{"compound": "rhombohedral ordered Ga0.5Al0.5P", "space_group": "R3m, No. 160", "system": "(11-20) surface plane, film thickness 3.9 Å", "method": "PBEsol", "valence band maximum below the vacuum level [eV]": 5.87}
{"compound": "tetragonal ordered Cs0.5K0.5F", "space_group": "P4/mmm, No. 123", "system": "(110) surface plane, film thickness 5.7 Å", "method": "PBEsol", "calculated band gap Eg [eV]": 4.42}
{"compound": "trigonal WTaSe2Te2", "space_group": "P3m1, No. 156", "system": "at a (0001) biaxial strain of +2%", "method": "rev-vdW-DF2", "mean density of states in a window of roughly ±0.4 eV centred on EF [states/eV per atom]": 0.416}
{"compound": "SnGeO4", "space_group": "P21/c", "method": "HSE06", "calculated direct band gap [eV]": 2.898}